Calculated properties

Bi4SeS3Cl4 (Pm)
functional: r²SCAN+D4
formation energy: -0.83 eV per atom

monoclinic Ni$_2$Co$_3$Rh$_2$Ir (C2/m, #12)
functional: BEEF-vdW
remark: doubtful: it includes the strain energy of another functional's geometry
formation energy: 0.05 eV per atom

monoclinic Sb$_2$CrS$_6$ (C2/m, #12), nanosheet, 1 layer
functional: DFT-LDA
remark: doubtful: it includes the strain energy of another functional's geometry
formation energy: -0.37 eV per atom

monoclinic Pt$_2$La$_3$Ge$_4$ (C2/m, #12)
functional: r²SCAN+SOC
remark: doubtful: it includes the strain energy of another functional's geometry
formation energy: -1.11 eV per atom

tetragonal InZrSc (I4mm, #107)
functional: HSE06 hybrid DFT
remark: doubtful: it includes the strain energy of another functional's geometry
formation energy: -0.36 eV per atom

1T-Ta$_2$CS$_2$
functional: rVV10
formation energy: -0.99 eV per atom

MgPSe$_3$, nanosheet
functional: DFT-LDA
formation energy: -0.57 eV per atom

Nb4Pd7Pt5 (Cm)
functional: optB88-vdW
remark: doubtful: it includes the strain energy of another functional's geometry
formation energy: -0.56 eV per atom

cubic Ba$_4$SO$_3$ (P$\bar{4}$3m, #215)
functional: WC
remark: doubtful: it includes the strain energy of another functional's geometry
formation energy: -2.28 eV per atom

Y5InAl4 (P4/mmm)
functional: PET-OMAD-S (machine-learned potential)
formation energy: -0.46 eV per atom

SnSiO3 (Cmcm)
functional: MACE-MPA-0+D3(BJ) (machine-learned potential)
formation energy: -2.10 eV per atom

monoclinic AgRb$_2$Cl$_7$ (C2/m, #12)
functional: PET-OMAD-S (machine-learned potential)
formation energy: -0.98 eV per atom